DFT results

formula & symmetry & system & method & remark & result \\
\hline
reaction Mo((CH3)3CN)2(N(CH3)2)(NH)* → Mo((CH3)3CN)2(N(CH3)2)N* + H* on Mo/N-terminated β-Mo2N(001) & - & - & r2SCAN+rVV10//rev-vdW-DF2 & this method puts whole depositions too far uphill; the program warned about an electronic state & reaction energy E_rxn, non-interacting separate adsorbates 0.12 eV \\
NH₂/NH-terminated β-Si₃N₄(0001) (6.0 NH₂/nm², 6.0 NH/nm²) & - & etch step (*N)2(*NH)Si(CH3) + HF(g) + H2O(g) → (*N)2(*NH)SiF + CH4(g) + H2O(g) (HF replacing CH3, with H2O as the proton's relay), simulation box with 1.50 nm² in-plane area & RPBE//r2SCAN+rVV10 & not checked against measurements & total adsorption energy of the two co-adsorbed reactants (negative for exothermic adsorption) -0.62 eV; ΣE(isolated products) − ΣE(isolated reactants) -1.93 eV; ΔE_rxn from isolated reactants to adsorbed products (before desorption) -1.80 eV; energy required to desorb both gaseous products -0.13 eV \\
atomic H adsorbed on Co/Si-terminated CoSi(100) precovered with 12.8 Si per nm² & - & 1.17 nm² cell & rev-vdW-DF2 & the surface itself rearranges & minimum adsorbate–surface H–Si distance 1.51 Å \\
amorphous InGaO_x (In/Ga = 1/1) & - & O atom (bonded to 3 In and 1 Ga at 1.93 to 2.25 Å), no defects, quench #3 & DFT (r2SCAN) & such values missed their lab check; a learned potential made the glass & electric quadrupole coupling constant C_Q of the O-17 nucleus 2.57 MHz; quadrupole asymmetry parameter η 0.54 \\
gas-phase reaction BiF → Bi + F & - & - & PBE0-D3(BJ) & not checked against measurements; spin-orbit coupling is treated only roughly & BDE_298 372.2 kJ/mol; molar reaction entropy Δ_rS_m at 298 K and 1 bar 102 J/(mol K) \\
3C-SiC & F-43m & interstitial B, charge +3, no free-carrier scattering, 1e20 defects/cm³ & HSE06 (partly with r2SCAN force constants) + T-matrix and Boltzmann transport & the same calculation in r2SCAN missed its lab check on dopants that give free carriers; the defect's scattering is probably a little low & average phonon-defect scattering rate at 2 THz 0.024 ns⁻¹; average phonon-defect scattering rate at 3 THz 0.14 ns⁻¹; average phonon-defect scattering rate at 4 THz 0.57 ns⁻¹; average phonon-defect scattering rate at 6 THz 5.0 ns⁻¹; average phonon-defect scattering rate at 8 THz 52 ns⁻¹; average phonon-defect scattering rate at 12 THz 160 ns⁻¹ \\
gaseous ZrCl4(C2H4) & - & name: tetrachloro(ethylene)zirconium & ωB97X-D3(BJ) & - & Zr Hirshfeld charge 0.59 e; net charge on each Cl atom from Hirshfeld population analysis -0.17 e; Hirshfeld charge of the ethene ligand 0.10 e \\
a-SiO₂ (1 OH per 6 Si, Si₃₆O₇₅H₆ supercell) & - & reaction Si-OH + NH3 → Si-NH2 + H2O of one molecule with one Si-OH bond, minimum encountered when sampling such bonds & r2SCAN+rVV10 & barely checked against measurements; the glass is a bond-switching model; probably about 0.2 eV too low, to judge by coupled cluster on molecules & relative TS energy ΔETS (w.r.t. the gas-phase reactant and guest-free glass) 0.81 eV \\
bare (0001) face of ruthenium & - & reaction C3H7ClSi* → C3H7* + ClSi* at a full inhibitor layer of trichloro(propyl)silane (bound by Si(nPr)Cl3 → SiC3H7Cl* + 2 Cl*; 1.3 per nm²), 1.57 nm² of surface per supercell & transition-state theory on optB88-vdW//r2SCAN+rVV10 & r2SCAN+rVV10 missed its lab check on layers' densities and losses; a higher saddle may lie on the way; an unconfirmed saddle; with estimated vibrations & Arrhenius Ea of the forward reaction at 250 °C 0.77 eV; log10[k₊ (s⁻¹)] for the forward reaction at 250 °C 6.0; log10 of the forward turnover frequency in s⁻¹ at 250 °C, neglecting the reverse reaction 6.0 \\
amorphous Ga-Zn oxide (Ga:Zn = 1:1) & - & O atom (bonded to 2 Ga and 1 Zn at 1.82 to 1.98 Å) (the higher in coupling of 2 such), defect-free, quenched sample 2 & DFT (r2SCAN) & such values missed their lab check; a learned potential made the glass & electric quadrupole coupling constant C_Q of the O-17 nucleus 5.50 MHz; quadrupole asymmetry parameter η 0.43 \\
amorphous GaZnO_x (Ga/Zn = 1/5) & - & O atom (neighbours Zn at 1.90 Å (which has 4 O), Zn at 1.94 Å (5 O), Zn at 1.97 Å (4 O); 2.48 Å from the defect) at interstitial H (charge 0; as H on metal; nearest metals Zn at 1.7 Å, Zn at 1.8 Å, Zn at 2.4 Å, Zn at 2.7 Å and Zn at 3.4 Å) & LAK on r2SCAN geometries & a learned potential made the glass; the structure isn't a minimum in HSE06; this form is never the stable one in HSE06 & spin-up minus spin-down s-electron count in the atomic PAW sphere 0.004 electrons; spin-up minus spin-down p occupancy of the atom's PAW sphere 0.150 electrons \\
reaction Al(CH3CH(CH2)CH3)* → Al* + CH3CH(CH2)CH3* on Al-terminated γ-TiAl(110) & - & - & rev-vdW-DF2 & - & aluminum-carbon distance in the activated complex (bond being broken) 2.68 Å; magnitude of the TS imaginary frequency with the slab atoms held fixed 104 cm⁻¹; q_Bader(ads) at the TS -0.90 e; ΔZPE‡ (forward) -0.04 eV \\